Calculated properties

According to HISS, the La(Hf) defect in monoclinic HfO2 [P2_1/c] (overall spin moment 1 μB when the defect charge is 0, 0 μB when it is -1) (remark: the host also self-traps holes; such values missed their lab check) has a Franck-Condon photoionization energy for hole release from charge 0 of 2.91 eV. According to DD-r2SCAN, N on O's site in beta-Ga2O3 [C2/m] (on the O site with 3 Ga neighbours at a mean 1.91 Å, net spin 0 μB at charge +3 and 1 μB at charge +2, in a metastable form at charge +3) (remark: one charge is never the lowest (negative U); a lower electronic state was found; the host also self-traps holes; such values missed their lab check) has a Franck-Condon photoionization energy for hole release from charge +3 of 2.81 eV.